Simulation summary

| crystal | symmetry | case | theory | remark | work function [eV] |
|---|---|---|---|---|---|
| Mn₂YGeSi | - | thin film exposing the (100) face, about 8 Å thick, with Re for the outermost Mn | LDA | - | 4.6 |
| Ag₅IrSc₆ | Cmmm | (010) surface plane, 21.4 Å film | HISS | - | 3.8 |
| AuCu3In | Imma | (100) surface, 8.2 Å film | r2SCAN | - | 4.5 |
| Al₂NbZr₃C₂ | P3m1 | (11-20) surface plane, 6.5 Å film | r²SCAN+D3(BJ) | - | 3.0 |
| YCuSb2 | P4/nmm | (100) surface, 10.6 Å film | HSE06 | - | 4.4 |
| Ga₄PtY | Cmcm | (110) surface plane, 4.1 Å film | GAM | - | 3.8 |
| TiNb3CN3 | R3m | (11-20) surface, 6.2 Å film | HSE03 | - | 3.5 |
| GaAu₂Mn | Fm-3m | (110) surface plane, 8.9 Å film | r2SCAN | - | 4.6 |
| Ti2Pd2InBi | I-42d | (110) surface, 6.6 Å film | r2SCAN | - | 4.1 |
| Sn₃In₈ | C2/m | (100) surface plane, 5.1 Å film | HSE06 | - | 4.1 |
| Pd3NiSb8 | R-3 | (0001) surface, 7.4 Å film | r2SCAN | - | 4.6 |
| Ga₄YSr | I-4m2 | (100) surface plane, 8.4 Å film | r²SCAN+SOC | - | 3.7 |
| AgNiTi | I4mm | (110) surface plane, 13.4 Å film | PBEsol | - | 4.6 |
| Pt₂Ta | I4/mmm | (110) surface plane, 7.2 Å film | PBEsol | - | 4.9 |
| AlRuNbMg | F-43m | (110) surface plane, 13.3 Å film | TASK | - | 3.9 |
| PdSr₂ | Pnma | (001) surface plane, 14.5 Å film | PBEsol | - | 2.5 |
| MoVN | P4/nmm | (100) surface plane, 5.8 Å film | r2SCAN | - | 3.9 |
| MgLaPdSi2 | I-4m2 | (100) surface, 10.4 Å film | TASK | - | 3.5 |
| Ir₃Ta | R-3m | (0001) surface plane, 11.1 Å film | MS1 | - | 5.4 |
| Ni₂CoTa | I-4m2 | (100) surface plane, 5.4 Å film | MS-PBEl | - | 4.4 |
| Pt2Al | Pnma | (100) surface, 5.4 Å film | mBEEF | doubtful: the cells may differ in a second way, such as a distortion that only some of them made, so their differences needn't come from the stated change | 4.9 |
| CuAsSe2 | Pnma | sheet, 2 layers | LDA | - | 4.8 |
| Al₆Cu₇ | R-3m | (10-11) surface plane, 8.3 Å film | SOGGA | - | 4.6 |
| Ni₃La₂Si₂ | C2/m | (110) surface plane, 10.4 Å film | HISS+SOC | - | 3.0 |
| Ag2HfCl6 | - | neutral Ag vacancy in a sheet, 36-atom cell | r2SCAN | - | 7.3 |
| W2S3Te | - | Nb substituting for W (next to 5 S and 1 Te) in a sheet, 1 in 12 | HSE06 | doubtful: the k-mesh, or the interpolation on it, may be too coarse | 5.8 |
| CoIrGe₄ | P4/mmm | (101) surface plane, 6.6 Å film | r2SCAN | - | 4.8 |
| TcRb₂Cl₂Br₄ | I4/mmm | (101) surface plane, 17.5 Å film | TASK | - | 5.2 |
| RhRuMgSi | F-43m | (110) surface plane, 10.5 Å film | AM05 | - | 4.1 |
| BiCu₂Sc₂ | P4/mbm | (101) surface plane, 8.4 Å film | r2SCAN | - | 3.3 |
| Co₃Ru₂ | Immm | (001) surface plane, 12.6 Å film | PBEsol+SOC | doubtful | 4.6 |
| CuSnSb | P3m1 | (11-20) surface, 4.0 Å film | HSE06 | - | 5.0 |